Ca3NiAg (P21/m) by r²SCAN -> log moment slope with log volume 2.64, hydrostatic bulk modulus 32.8 GPa
SrLa5Mg6 (Immm) by r²SCAN -> log moment slope with log volume 14.3, hydrostatic bulk modulus 30.9 GPa
Mn3Ni (P63/mmc) by r²SCAN -> log moment slope with log volume 0.65, hydrostatic bulk modulus 112 GPa
Cr3CoIr4 (I4/mmm) by r²SCAN -> log moment slope with log volume 1.64, hydrostatic bulk modulus 247 GPa
Mn3Cr3S8 (R-3m) by r²SCAN -> log moment slope with log volume 0.38, hydrostatic bulk modulus 84.6 GPa
FePdIrO6 (P-31c) by r2SCAN+U -> log moment slope with log volume 0.56, hydrostatic bulk modulus 186 GPa
Yb2Mn12P7 (P-6) by r²SCAN -> log moment slope with log volume 1.18, hydrostatic bulk modulus 80.8 GPa
La3FeO7 (Cmcm) by r2SCAN+U -> log moment slope with log volume 0.79, hydrostatic bulk modulus 109 GPa
Fe5Co2 (P-1) by r²SCAN -> log moment slope with log volume 0.45, hydrostatic bulk modulus 195 GPa
BaTi2P2O (P4/mmm) by r²SCAN -> log moment slope with log volume 1.64, hydrostatic bulk modulus 76.8 GPa
Fe3Ni2 (R-3m) by r²SCAN -> log moment slope with log volume 0.46, hydrostatic bulk modulus 187 GPa; vs experiment: Fe0.60Ni0.40 (alloy, Fm-3m): bulk modulus = 129 GPa (paramagnetic-state modulus)
CaSc5In3 (P63/mcm) by r²SCAN -> log moment slope with log volume 0.34, hydrostatic bulk modulus 61.8 GPa
Ti3Te (I-4) by r²SCAN -> log moment slope with log volume 4.72, hydrostatic bulk modulus 116 GPa
MnCu7 (Fm-3m) by r²SCAN -> log moment slope with log volume 0.37, hydrostatic bulk modulus 148 GPa
Y2PtSn2 (C2/m) by r²SCAN -> log moment slope with log volume 4.45, hydrostatic bulk modulus 88.6 GPa
CuCr4O12 (C2) by r2SCAN+U -> log moment slope with log volume -0.48, hydrostatic bulk modulus 33.2 GPa